First-principles data

the initial complex formed between CoCl₂ and SiH₂Cl₂ in the gas phase before the oxidative-addition step that yields Co(SiH₂Cl)Cl₃ (on the quartet potential energy surface) was studied in PBE0-D3(BJ)//ωB97X-D3(BJ) (remark: not checked against measurements), where its relative enthalpy at 298 K (vs. separated reactants) equals -40.7 kJ mol⁻¹.
the product complex of the gas-phase silylation MoHCp(CO)3 + SiH4 → MoH(SiH3)(CO)3 + CpH (spin multiplicity 1) was studied in ωB97M-V//ωB97X-D3(BJ) (remark: not checked against measurements), where its relative enthalpy at 298 K (vs. separated reactants) equals 64.4 kJ mol⁻¹.
Within ωB97M-V//ωB97X-D3(BJ), the product complex of the gas-phase protolysis Ir(acac)(CO)2 + CH3SH → Ir(CH3S)(CO)2 + Hacac (singlet; Hacac: acetylacetone (enol), acac: acetylacetonate) (remark: not checked against measurements) is found to have a relative enthalpy at 298 K (vs. separated reactants) of -6.5 kJ mol⁻¹.
the pre-reaction complex of the gas-phase ligand exchange ZrCl₄ + In(CH₃)₃ → Zr(CH₃)Cl₃ + In(CH₃)₂Cl (spin multiplicity 1) was studied in r2SCAN-D4//ωB97X-D3(BJ) (remark: not checked against measurements), where its relative enthalpy at 298 K (vs. separated reactants) equals -28.8 kJ mol⁻¹.
the product complex of the gas-phase ligand exchange W((CH3)3CN)2(N(CH3)2)2 + Si2H6 → WH((CH3)3CN)2(N(CH3)2) + CH3N(CH3)SiH2SiH3 (spin multiplicity 1) was studied in PBE0-D3(BJ)//ωB97X-D3(BJ) (remark: not checked against measurements), where its relative enthalpy at 298 K (vs. separated reactants) equals -0.8 kJ mol⁻¹.
the exit-channel complex of the gas-phase protolysis MoF₆ + CH₃C(O)OH ⟶ Mo(CH₃C(O)O)F₅ + HF (spin multiplicity 1) was studied in r2SCAN-D4//ωB97X-D3(BJ) (remark: not checked against measurements), where its relative enthalpy at 298 K (vs. separated reactants) equals -0.3 kJ mol⁻¹.
Within PW6B95-D3(BJ)//ωB97X-D3(BJ), the exit-channel complex of the protolysis SiH₃N(CH₃)₂(g) + CH₃C(O)OH(g) → SiH₃OC(CH₃)(O)(g) + HN(CH₃)₂(g) (spin multiplicity 1) (remark: not checked against measurements) is found to have a relative enthalpy at 298 K (vs. separated reactants) of -70.7 kJ mol⁻¹.
Within r2SCAN-D4//ωB97X-D3(BJ), the pre-reaction complex of the gas-phase protolysis Nb(NH₂)₃F₂ + NH₃ → Nb(NH₂)₄F + HF (spin multiplicity 1) (remark: not checked against measurements) is found to have a relative enthalpy at 298 K (vs. separated reactants) of -56.7 kJ mol⁻¹.
the exit-channel complex of the gas-phase InF₃ + SnCl₄ → InClF₂ + SnCl₃F ligand exchange (spin multiplicity 1) was studied in PBE0-D3(BJ)//ωB97X-D3(BJ) (remark: not checked against measurements), where its relative enthalpy at 298 K (vs. separated reactants) equals -135.2 kJ mol⁻¹.
the pre-reaction complex of the gas-phase protolysis Hf(NH₂)₃F + NH₃ → Hf(NH₂)₄ + HF (spin multiplicity 1) was studied in r2SCAN-D4//ωB97X-D3(BJ) (remark: not checked against measurements), where its relative enthalpy at 298 K (vs. separated reactants) equals -62.9 kJ mol⁻¹.
Within PBE0-D3(BJ)//ωB97X-D3(BJ), the pre-reaction complex of the gas-phase protolysis Mo(OH)₂F₄ + H₂O → Mo(OH)₃F₃ + HF (spin multiplicity 1) (remark: not checked against measurements) is found to have a relative enthalpy at 298 K (vs. separated reactants) of -48.6 kJ mol⁻¹.
Within PBE0-D3(BJ)//ωB97X-D3(BJ), the product complex of the gas-phase ligand exchange Pt(CH3)2(cod) + BCl3 → Pt(CH3)(cod)Cl + BCl2CH3 (singlet; cod: 1,5-cyclooctadiene) (remark: not checked against measurements) is found to have a relative enthalpy at 298 K (vs. separated reactants) of -88.9 kJ mol⁻¹.
the reactant complex of the gas-phase addition MoOCl4 + SiH3N(CH3)2 → Mo(N(CH3)2)(SiH3O)Cl4 (spin multiplicity 1) was studied in PBE0-D3(BJ)//ωB97X-D3(BJ) (remark: not checked against measurements), where its relative enthalpy at 298 K (vs. separated reactants) equals -30.5 kJ mol⁻¹.
the reactant complex of the gas-phase protolysis BCl3 + CH3CH2OH → BCl2OCH2CH3 + HCl (singlet) was studied in PBE0-D3(BJ)//ωB97X-D3(BJ) (remark: not checked against measurements), where its relative enthalpy at 298 K (vs. separated reactants) equals -54.1 kJ mol⁻¹.
the product complex of the gas-phase protolysis Ni(CH2CHCH2)Cp + PH3 → Ni(PH2)Cp + CH3CHCH2 (spin multiplicity 1) was studied in PW6B95-D3(BJ)//ωB97X-D3(BJ) (remark: not checked against measurements), where its relative enthalpy at 298 K (vs. separated reactants) equals -45.9 kJ mol⁻¹.
Within r2SCAN-D4//ωB97X-D3(BJ), the reactant complex of the gas-phase protolysis Zn(C2H5)(NH2) + NH3 → Zn(NH2)2 + C2H6 (singlet) (remark: not checked against measurements) is found to have a relative enthalpy at 298 K (vs. separated reactants) of -44.9 kJ mol⁻¹.